First-principles data

- amorphous Al2O3 with 7.2 OH per nm², Hf atom (bonded to 4 Cl, and to 3 O of the surface) of intact adsorbed HfCl4, coverage 0.90 per nm²: r2SCAN+rVV10 (remark: one small patch, and a learned potential made the glass; the surface is metastable, as it has a lower form; a bond of the surface opens) shortest bond length Hf-Cl 2.37 Å, longest bond length Hf-Cl 2.59 Å, shortest bond length Hf-O (to the surface) 2.19 Å, longest bond length Hf-O (to the surface) 2.35 Å, height above the adsorbate-free surface's top heavy atom 0.2 Å
- bare Pt(111), Hf atom (in Cl3Hf; bonded to 3 Cl, and to 3 Pt of the surface) of the adsorbed product of the step HfCl4 → HfCl3* + Cl*, coverage 0.94 per nm²: r2SCAN+rVV10 (remark: the program warned about the relaxation's electronic state; the product may have lower forms) shortest bond length Hf-Cl 2.33 Å, longest bond length Hf-Cl 2.44 Å, shortest bond length Hf-Pt (to the surface) 2.74 Å, longest bond length Hf-Pt (to the surface) 2.77 Å, height above the adsorbate-free surface's top heavy atom 2.3 Å